Computed values

According to HSE06 at r²SCAN's lattice, the Sc-Si pair (Sc_Hf–Si_Hf) in ordered Hf0.5Zr0.5O2 (space group Pc, monoclinic) (polar orthorhombic phase, Hf and Zr in alternate (001) planes, charge -1, C1 symmetry, local vibrational mode: the 3rd highest of 3) (remark: its lab check passed, but had no case like this; the structure may be metastable in r2SCAN; may lie within the host's longitudinal optical band) has a harmonic wavenumber of 836 cm-1.
According to PBEsol at r²SCAN's lattice, Mg on Si's site next to a vacancy of C in 4H-SiC (space group P63mc) (4H polytype, charge -2, Cs symmetry, local vibrational mode: the 2nd highest of 3, mostly of atoms other than the defect's Mg, in a phonon gap) (remark: its lab check passed, but had no case like this) has a harmonic wavenumber of 675 cm-1.
According to DFT (PBEsol), the band of the rock of CH2 bonded to C and N (mixed with the rock of CH3 bonded to C; the lower in wavenumber of 2 such; 2 modes per cell) at the reacting site before the step O-H* + (O)2Hf(NEtMe)2* → (O)3Hf(NEtMe)* + HNEtMe (earlier: Hf(NEtMe)4 binds at O-H and loses NEtMe as HNEtMe, then the grafted group loses NEtMe as HNEtMe to another O-H) on amorphous SiO2 with 4.1 OH per nm² (1.5 nm² cell) (remark: such values missed their lab check in r2SCAN+rVV10; one small patch, and a learned potential made the glass) has a harmonic wavenumber (intensity-weighted mean) of 769 cm-1.
According to r2SCAN meta-GGA, the Al-Ge pair (Al_La–Ge_La) in A-type La2O3 (charge -3, at a 4-fold site of O, C1 symmetry, local vibrational mode: the highest of 4, mainly a stretch of O-Al) (remark: its lab check passed, but had no case like this) has a harmonic wavenumber of 743 cm-1 and a harmonic wavenumber (¹⁸O in place of ¹⁶O at an O 1.75 Å from the defect's Al) of 721 cm-1.